Computed values

Compound & Case & Method & Remark & Result \\
\hline
interstitial sulfur impurity just beneath the (100) face of palladium & most stable subsurface site within 2.15 Å of the surface, 1.6 S per nm² & rev-vdW-DF2 & a host atom moved far off its site & frozen-host frequency of the lowest-lying of the three vibrational modes of the sulfur atom 268 cm-1; frequency ν of the second stiffest of the three localized S modes with the host held fixed 270 cm-1; wavenumber ν̃ of the highest of three localised sulfur vibrations in a static lattice 405 cm-1 \\
transition state for S diffusion into Ru(0001) & 1.7 S atoms/nm², between the most stable surface site and the most stable site 2.15–4.3 Å below the surface & rev-vdW-DF2 & the saddle leads to a state with a displaced host atom & lower of the two S vibrational frequencies perpendicular to the path (host atoms fixed) 440 cm-1; higher of the two S vibrational frequencies perpendicular to the path (host atoms fixed) 457 cm-1 \\